First-principles data

Crystal, Case, Method, Remark, Result
bare RuAl(110), "ordered monolayer of the phosphonic acid C6H7O3P (R-PO(OH)2 → RPO3* + H2, R = phenyl), 3.19 molecules per nm², 2 per cell", rev-vdW-DF2, "not checked against measurements; r2SCAN+rVV10's magnetism here may be an artefact; the molecules pull a cation off the surface, and may etch it", energy of reaction per attached molecule starting from the unfunctionalised substrate and the gas (negative if downhill) -2.83 eV; reaction energy per unit area relative to the uncoated surface and gas-phase molecules (negative = favorable) -9.0 eV/nm²
bare Pt(111) surface, "ordered monolayer of the carboxylic acid C13H23F3O2 (R-COOH → RCOO* + ½ H2, R = 12,12,12-trifluorododecyl), molecular coverage 5 nm⁻², 1 per periodic cell", rev-vdW-DF2, not checked against measurements, energy of reaction per attached molecule starting from the unfunctionalised substrate and the gas (negative if downhill) -1.16 eV; reaction energy per unit area relative to the uncoated surface and gas-phase molecules (negative = favorable) -5.8 eV/nm²; bare-substrate work function 5.98 eV
bare Ni(111), "ordered monolayer of the alkyne C12H5F17 (R-C≡CH → RCC* + ½ H2, R = 1H,1H,2H,2H-perfluorodecyl), 3.21 molecules per nm², 1 per cell", rev-vdW-DF2, not checked against measurements, energy of reaction per attached molecule starting from the unfunctionalised substrate and the gas (negative if downhill) -2.61 eV; reaction energy per unit area relative to the uncoated surface and gas-phase molecules (negative = favorable) -8.4 eV/nm²; bare-substrate work function 5.38 eV
bare W(110) surface, "ordered monolayer of the thiol C11H25NS (R-SH → RS* + ½ H2, R = 11-aminoundecyl), molecular coverage 3.54 nm⁻², 1 per periodic cell", BEEF-vdW on rev-vdW-DF2 geometries, not checked against measurements, energy of reaction per attached molecule starting from the unfunctionalised substrate and the gas (negative if downhill) -2.95 eV; bare-substrate work function 5.05 eV
bare Rh(111) surface, "ordered monolayer of the carboxylic acid C5H10O2 (R-COOH → RCOO* + ½ H2, R = butyl), molecular coverage 4.02 nm⁻², 1 per periodic cell", rev-vdW-DF2, not checked against measurements, energy of reaction per attached molecule starting from the unfunctionalised substrate and the gas (negative if downhill) -1.13 eV; reaction energy per unit area relative to the uncoated surface and gas-phase molecules (negative = favorable) -4.6 eV/nm²; bare-substrate work function 5.46 eV
bare Ta(110) surface, "ordered monolayer of the thiol C18H38S (R-SH → RS* + ½ H2, R = octadecyl), molecular coverage 5.21 nm⁻², 2 per periodic cell", r2SCAN+rVV10 on rev-vdW-DF2 geometries, not checked against measurements, energy of reaction per attached molecule starting from the unfunctionalised substrate and the gas (negative if downhill) -4.36 eV; bare-substrate work function 5.02 eV
bare Al(111) surface, "ordered monolayer of the phosphonic acid C10H6F17O3P (R-PO(OH)2 → RPO3* + H2, R = 1H,1H,2H,2H-perfluorodecyl), molecular coverage 3.63 nm⁻², 1 per periodic cell", rev-vdW-DF2, not checked against measurements; a thicker slab binds a little more weakly, energy of reaction per attached molecule starting from the unfunctionalised substrate and the gas (negative if downhill) -3.87 eV; reaction energy per unit area relative to the uncoated surface and gas-phase molecules (negative = favorable) -14.0 eV/nm²
bare Ir(111) surface, "ordered monolayer of the phosphonic acid C2H7O3P (R-PO(OH)2 → RPO3H* + ½ H2, R = ethyl), molecular coverage 5.24 nm⁻², 1 per periodic cell", optB88-vdW on rev-vdW-DF2 geometries, not checked against measurements; a thicker slab probably binds a little more strongly, energy of reaction per attached molecule starting from the unfunctionalised substrate and the gas (negative if downhill) -1.49 eV
clean NiAl(110), "ordered monolayer of the carboxylic acid C11H5F17O2 (R-COOH → RCOO* + ½ H2, R = 1H,1H,2H,2H-perfluorodecyl), molecular coverage 2.89 nm⁻², 1 per periodic cell", BEEF-vdW on rev-vdW-DF2 geometries, not checked against measurements, energy of reaction per attached molecule starting from the unfunctionalised substrate and the gas (negative if downhill) -2.22 eV; bare-substrate work function 4.91 eV
bare Au(111) surface, "ordered monolayer of the phosphonic acid C12H24F3O3P (R-PO(OH)2 → RPO3H* + ½ H2, R = 12,12,12-trifluorododecyl), molecular coverage 3.43 nm⁻², 1 per periodic cell", optB88-vdW on rev-vdW-DF2 geometries, not checked against measurements; without the herringbone reconstruction, energy of reaction per attached molecule starting from the unfunctionalised substrate and the gas (negative if downhill) -1.90 eV
bare Mo(110) surface, "ordered monolayer of the sulfonic acid C6H6O3S (R-SO3H → RSO3* + ½ H2, R = phenyl), molecular coverage 3.58 nm⁻², 1 per periodic cell", r2SCAN+rVV10 on rev-vdW-DF2 geometries, not checked against measurements, energy of reaction per attached molecule starting from the unfunctionalised substrate and the gas (negative if downhill) -2.97 eV; bare-substrate work function 4.76 eV
"Si(111), with one OH on each top Si atom", "ordered monolayer of the aminosilane C8H21NSi (O-H* + R-SiMe2(NMe2) → O-SiMe2R* + HNMe2, R = butyl), 3.13 molecules per nm², 2 per cell", r2SCAN+rVV10 on rev-vdW-DF2 geometries, not checked against measurements, energy of reaction per attached molecule starting from the unfunctionalised substrate and the gas (negative if downhill) -0.75 eV